Simulation summary

hP12-WB2, Te_B defect (site 2 of 3), 1 in 32 / r²SCAN / unit-cell edge length a 3.005 Å / cell parameter along the c axis 15.01 Å / average distance from the dopant site to its 3 nearest neighbors 2.292 Å / change in average atomic volume 6.559 %
Ca3BaSe4 (P4/mmm), (110) facet, 6.1 Å film / rev-vdW-DF2 / computed smallest direct gap 2.192 eV
Y2CuZnAs2O2 (P-4m2), Ga substituting for Zn, 1 in 4 / r²SCAN / unit-cell edge length a 3.875 Å / cell parameter along the c axis 8.962 Å / average distance from the dopant site to its 8 nearest neighbors 2.641 Å / change in average atomic volume 0.168 %
WMoIr3Co3 (P-6m2), Pd substituting for Co, 1 in 9 / r²SCAN / unit-cell edge length a 5.384 Å / cell parameter along the c axis 4.283 Å / average distance from the dopant site to its 12 nearest neighbors 2.703 Å / change in average atomic volume 1.283 %
TlKSe3 (Cmc21) / rev-vdW-DF2 / computed maximum gap around the Fermi energy 0.373 eV / computed HOMO-LUMO gap 0.373 eV
NiCoGe, (10-10)-oriented film, about 11 Å thick (on the ordered crystal's own axes), with Pt for the outermost Co / HSE06 / computed band gap Eg 0.00 eV
Pd2Sr3As3 (Cmcm) / PET-MAD-S 1.6 (machine-learned potential) / softest optical mode frequency at q = 0 (negative if unstable) 41.41 cm-1
BiIn2Ti5 (I4/mmm), (100) facet, 4.2 Å film / vdW-DF3-opt2 / average DOS within approximately ±0.2 eV of the Fermi level 1.286 states/eV per atom
InAu2Ni (I4/mmm), (100) facet, 8.1 Å film / PBEsol (remark: doubtful) / average DOS within approximately ±0.2 eV of the Fermi level 0.559 states/eV per atom
ZrPd4Zn5 (P4/mmm), neutral Pd vacancy (next to 5 Pd, 8 Zn and 1 Zr), 40-atom cell / optB86b-vdW / average DOS within approximately ±0.4 eV of the Fermi level 0.455 states/eV per atom
Al5Pt2Ni2Si3 (Fmm2) / PBEsol / average DOS within approximately ±0.4 eV of the Fermi level 0.325 states/eV per atom / mixing energy relative to NiPtAl4 and NiPtSi4 in the P4/mmm structure -79.48 meV per atom
Y5NiSe4 (I4/m) / MACE-MPA-0 (machine-learned potential) / C44 28.64 GPa / ν (Hill average) 0.254 / longitudinal wave velocity of the polycrystalline aggregate 4.518 km s⁻¹ / vt (polycrystal) 2.594 km s⁻¹ / Debye characteristic temperature from elastic data 296.4 K
Ba2CePtO6 (Fm-3m) / HSE06 / computed maximum gap around the Fermi energy 3.279 eV / computed HOMO-LUMO gap 3.279 eV
Zr2V3Ir (P63/mmc), (10-10) surface, 4.4 Å film / HSE12s / average DOS within approximately ±0.2 eV of the Fermi level 0.682 states/eV per atom
Sr3Ni4Cu4 (I-42m), Cd substituting for Cu, 1 in 12 / PET-OMat-S (machine-learned potential) / ΔE_sub -0.23 eV
ZrMgN2 (I41/amd) / r²SCAN+rVV10 / volume 11.4 Å^3/atom
Ga2O3 (Pbcn), (100) surface, 7.4 Å film / HSE06 / ionization potential (IP) 7.47 eV
Na2KBO3 (Pmmn) / HSE06 / computed maximum gap around the Fermi energy 4.676 eV / computed HOMO-LUMO gap 4.676 eV
CuIrRu (P4/nmm), (001) facet, 10.8 Å film / PBEsol / computed band gap Eg 0.00 eV
CuAu3 (Pmmm), (110) facet, 6.1 Å film / r²SCAN / average nearest-neighbor distance ⟨dNN⟩ 2.702 Å / extent of the slab's atomic coordinates along the surface normal 4.071 Å / smallest interatomic separation 2.620 Å
InFrO2 (I-42d), neutral V_O defect, 32-atom cell / HSE06 / computed maximum gap around the Fermi energy 2.542 eV / computed HOMO-LUMO gap 2.542 eV
ZnCd2MgS4 (R3m), (11-20) facet, 6.0 Å film / HISS (remark: doubtful: it includes the strain energy of another functional's geometry) / specific surface energy 0.52 J m⁻²
Nb2Mo2S7Se (Cm) / PET-OMAD-S (machine-learned potential) (remark: doubtful: it includes the strain energy of another functional's geometry) / E_f -1.03 eV atom⁻¹
Ga2MgGeN4 (I-42m) / HSE12 / computed band gap Eg 3.84 eV